First-principles data

- 4H-SiC (P63mc), Cl on C's site next to Sc on Si's site, 4H polytype, charge 0, on the C site with 4 Si at 1.89 Å and the Si site with 4 C at 1.88 to 1.89 Å, atom: Cl with 3 Si at 2.23 to 2.65 Å and 1 Sc at 2.47 Å, part of the defect: PBEsol ΔSCF on r2SCAN geometries (remark: such values missed their lab check, which had only other elements) Cl 2p XPS chemical shift vs. Cl on the C site (q = +3) -1.80 eV
- monoclinic ZrO2 (P21/c), complex formed by O-site Cl and Zr-site La, charge 0, on the O site with 3 Zr at 2.05 to 2.16 Å, atom: Cl with 3 Zr at 2.46 to 3.00 Å, 10 O at 2.60 to 3.13 Å and 1 La at 2.80 Å, part of the defect: r2SCAN ΔSCF (remark: such values missed their lab check, which had only other elements) Cl 2p XPS chemical shift vs. Cl on the O site (q = +1) -0.29 eV, Cl 2p initial-state CLS vs. Cl_O (q = +1) -0.29 eV, final-state contribution to the Cl 2p core-level shift relative to Cl on the O site in charge state +1 0.00 eV